Computed values

Compound, Space group, System, Functional, Computed electronic band gap [eV]
orthorhombic MoRu3, "Pmm2, No. 25", +2% uniaxial strain parallel to [010], TASK, 0.00